Compound & System & Method & Remark & Result \\
\hline
Si-on-In substitutional defect near the amorphous Al$_{2}$O$_{3}$/amorphous In$_{3}$GaZn$_{2}$O$_{8}$ heterointerface & at a depth of 2.3 Å in amorphous In$_{3}$GaZn$_{2}$O$_{8}$ from interface 1 & r²SCAN & one site in one model; shallow levels aren't counted & stable charge across the gap of amorphous In3GaZn2O8 1 e \\
the reaction Al(CH3CH(CH2)CH3)3Cl* → Al(CH3CH(CH2)CH3)2Cl* + CH3CH(CH2)CH3* on Al-terminated Al3Ti(110) & - & harmonic transition-state theory on r2SCAN+rVV10//rev-vdW-DF2 & the same calculation in rev-vdW-DF2 missed its lab check on barriers; no saddle, as the path falls straight to the products & log10 of the forward rate constant in s⁻¹ (200 °C) 8.3; log10 of the forward rate constant in s⁻¹ (300 °C) 9.1; log10 of the forward rate constant in s⁻¹ (400 °C) 9.7; log10 of the backward rate constant in s⁻¹ (300 °C, per site at unit coverages) 5.1 \\
the gas-phase dissociative electron attachment e⁻ + NbCl5(OH2) → NbCl5⁻ + H2O & - & PBE0-D3(BJ)//ωB97X-D3(BJ) & not checked against measurements & thermochemical threshold energy at 0 K -2.56 eV \\
isolated neutral Al–Xe atom pair & lowest electronic state found, relative to the separated-atom limit & scalar-relativistic Hartree-Fock & not checked against measurements & interaction energy (1.2 Å apart) 70.16 eV; interaction energy (1.3 Å apart) 51.24 eV; interaction energy (1.4 Å apart) 37.38 eV; interaction energy (1.5 Å apart) 27.18 eV; interaction energy (1.6 Å apart) 19.73 eV; interaction energy (1.8 Å apart) 10.48 eV \\